Q: What does DFT (PBEsol) give for Al5N2As3 (Imm2) (remark: without LO-TO splitting)?
A: The top optical phonon is 682 cm-1.